DFT results

[r²SCAN+rVV10] (101)-oriented α-cristobalite SiO2 with surface concentrations of 2.4 × 10¹⁴ OSi(CH3)3/cm² and 2.4 × 10¹⁴ OH/cm², F atom (bonded to Si of the surface) of reacted NF3 (split into CH3F2N (with CH3 from the slab, with no bond to the surface) and F (on Si)), coverage 0.61 × 10¹⁴ cm⁻² (remark: one of several forms of this termination; other products may be lower): length of the F-Si bond to the substrate = 1.60 angstrom, height above the topmost non-hydrogen atom of the adsorbate-free surface = -0.7 angstrom
[r2SCAN] diamond cubic Si, Au substitutional complexed with F in an interstitial position, -1 charge state, slightly distorted from Cs to C1 symmetry: defect bond length d_F-Si from a single-k-point calculation in the 64-site supercell = 1.631 angstrom, net spin magnetic moment = 1 μ_B
[HSE06 at r²SCAN's lattice] 4H-SiC [#186], substitutional F impurity at the C site complexed with a substitutional Ge impurity at the Si site, 4H host, defect with charge +3 and Cs point-group symmetry: shortest F–Si bond length at the defect = 1.867 angstrom
[r²SCAN+rVV10] clean (001) face of TiSi2 in the C54 structure, F atom (bonded to Si; one of 2 alike) of intact adsorbed SiF4, coverage 0.64 × 10¹⁴ cm⁻² (remark: the thin slab distorts; the surface is metastable, as it has a lower form; a bond of the surface opens): r(F-Si) = 1.58 angstrom, height above the topmost non-hydrogen atom of the adsorbate-free surface = 3.3 angstrom
[r²SCAN+rVV10] uncovered (111) face of CoSi2 with a terminal silicon–cobalt–silicon trilayer, F atom (in F3Si; bonded to Si; one of 3 alike) of reacted SiF4 (split into F3Si (on Co) and F (on Si)), coverage 0.91 × 10¹⁴ cm⁻² (remark: other products may be lower): r(F-Si) = 1.59 angstrom, height above the topmost non-hydrogen atom of the adsorbate-free surface = 2.6 angstrom
[r²SCAN+rVV10] bare Pnma-NiSi(010) (shortest cell edge along b), F atom (in FSi; bonded to Si) of reacted SiF2 (split into FSi (on Ni and Si) and F (on Si)), coverage 0.89 × 10¹⁴ cm⁻² (remark: the thin slab distorts; the surface is metastable, as it has a lower form; other products may be lower): r(F-Si) = 1.60 angstrom, height above the topmost non-hydrogen atom of the adsorbate-free surface = 2.8 angstrom